* GaN, gallium-site scandium neighboring gallium-site zinc, charge 0, spin 1/2, about Cs symmetry, nucleus: Sc with 4 N at 2.06 Å, part of the defect, 5.05 Å from the atom with the most spin: r²SCAN on HSE06 geometries (remark: transition-metal guests' couplings missed their lab check) isotropic ⁴⁵Sc hyperfine coupling constant A_iso 10.3 MHz, ⁴⁵Sc dipolar hyperfine coupling constant T (A_∥ = a_iso + 2T) 2.52 MHz